crystal  symmetry  method  remark  calculated band gap [eV]
plutonium(III) chloride  P6_3/m  hybrid DFT (HSE06)  doubtful  0.0
rubidium palladium copper fluoride (Rb2PdCuF6)  Fm-3m  DFT (LDA)  -  0.0